First-principles data

Crystal, Symmetry, System, Functional, Remark, Result
TiPtS3Te, P3m1, -, rVV10, -, density of electronic states g(E) within roughly 0.2 eV on either side of the Fermi level 0.301 states/eV per atom; Voigt–Reuss–Hill shear modulus 22.05 GPa; modulus of elasticity (Hill average) 56.36 GPa; stiffness matrix element C11 125.3 GPa; stiffness matrix element C12 39.55 GPa; stiffness matrix element C13 18.91 GPa
AcScTeO6, #149, -2% axial strain in the [0001] direction, r2SCANh, -, computed Eg 4.62 eV
Na2ZnSnSe3S, #8, -, GGA-PBEsol, -, polycrystalline shear wave velocity 1.231 km/s; elastic-constant Debye temperature TD 138.2 K
TiTaCu2, #187, -, HSE, without LO-TO splitting, maximum zone-center phonon frequency (no LO-TO splitting) 233 cm^-1
Li2TiCrS4, #10, -, HSE, -, total magnetic moment per atom 0.50 μB/atom
Sc2O2Te, #164, -, SevenNet-0 (machine-learned potential), -, volume per atom 16.4 Å³/atom
In2Sb2SeSTe4, Cm, -, r2SCAN+D4, -, E_f -0.37 eV atom⁻¹
ZrAgCuSn, #216, -, rMS-RPBEl, doubtful: it includes the strain energy of another functional's geometry, E_f -0.13 eV atom⁻¹
YHfAs, #129, -, HSE, -, volume per atom 22.0 Å³/atom
MgZnSi2P4, #82, -, GGA-PBEsol, -, K0 84 GPa
Pd2In3, #164, +1.2% axial strain in the [0001] direction, optB88-vdW, -, volume per atom 20.7 Å³/atom
Ta2CrIr, #123, under 8 GPa pressure, HSEsol, -, computed Eg 0.00 eV
Hf2ZrTaTi8, #12, -, r2SCAN+SOC, doubtful: it includes the strain energy of another functional's geometry, E_f 0.03 eV atom⁻¹
Cd2Zn3S2Se3, #44, -2.25% axial strain in the [010] direction, MACE-MPA-0 (machine-learned potential), -, volume per atom 24.3 Å³/atom
NaAg4I5, I4/mmm, -, HSE, -, computed minimum direct band gap 3.170 eV
ZrSn2S2Se4, #156, -2.4% axial strain in the [0001] direction, r²SCAN, -, computed Eg 0.84 eV